Simulation summary

According to DFT-PBEsol, InGaO₃ (R-3, no. 148) has an electron band mass of 0.18 m₀.
According to PET-MAD-S 1.6 (machine-learned potential), ordered Hf₀.₅Ti₀.₅N (P-6m2, no. 187) has an E_form of -1.89 eV atom⁻¹.
At the DFT-r2SCAN level, a nanosheet of WS₂ (lattice fixed to that of WSe₂) shows an E_vac − E_CBM of 4.70 eV.
According to DFT-PBE, Pb₂HfTiO₆ (P4mm, no. 99) has a harmonic mean of the directional hole effective masses of 0.520 m₀.